PET-OMAD-S (machine-learned potential) gives Ir4NiSi2 (R-3m) (+3% biaxial strain in the (0001) plane) a ΔE vs. the undeformed cell of 31.93 meV atom⁻¹ and a mean biaxial stress (tension positive) of 12.30 GPa.

HSE06 predicts that Na2InGaH4 (Amm2) has a volume of 16.5 Å^3/atom.

HSE06 gives CSi11 (P3m1) a heat of formation of 0.19 eV atom⁻¹.

optB88-vdW predicts that As3SbSe2Y6 (C2) has a DOS near E_F (about ±0.4 eV) of 0.304 states/eV per atom.

HSE06 predicts that InKS (P21/m) has a calculated band gap E_g of 1.41 eV.

SevenNet-l3i5 (machine-learned potential) predicts that PtSe4SnTe4Zr2 (Cm) (remark: doubtful: it includes the strain energy of another functional's geometry) has an excess enthalpy over a mechanical mixture of Pm ZrPtSe2Te2 and Pm ZrSnSe2Te2 of 19.77 meV atom⁻¹.

LDA gives epsilon-Bi2O3 (Pccn) (-3% biaxial strain in the (100) plane) a calculated lowest direct bandgap of 1.885 eV. In experiments on unstrained Bi2O3 (β, tetragonal, P-421c), the band gap is 2.58 eV.

HSE06 predicts that Ba2CoGa (R3m) (+1% uniaxial strain along [11-20]) has a volume of 35.7 Å^3/atom.

LDA gives Cd2O6SrW (C2/m) a heat of formation of -2.23 eV atom⁻¹.

MACE-MPA-0 (machine-learned potential) predicts that Se5Sn2Sr4Te (C2/m) (on the lattice of Ca4Sn2TeSe5) has a lowest Γ-point phonon frequency excluding acoustic modes (imaginary reported as negative) of 57.98 cm⁻¹.

PBEsol gives AgBr8CuGa2 (C2) (at 1.5 GPa) a calculated band gap E_g of 1.77 eV.

r2SCAN gives NbSi4Ti4V3 (I-42m) a calculated density of 5.103 g/cc, a nearest-neighbor distance averaged over all atoms of 2.555 Å, a unit cell dimension a of 5.052 Å, a lattice parameter c of 14.01 Å and a Ti-site bond length averaged over the 5 nearest neighbours of 2.613 Å.